First-principles data

crystal; space group; case; theory; remark; magnetic moment per atom [μB/atom]
Mn6S3SeTe2; Cm, no. 8; lattice parameters set to Zn6S3SeTe2 values; PBEsol; doubtful: the cells may differ in a second way, such as a distortion that only some of them made, so their differences needn't come from the stated change; 2.15
Pd2Co3In2 intermetallic; C2/m, no. 12; -; LDA; -; 0.61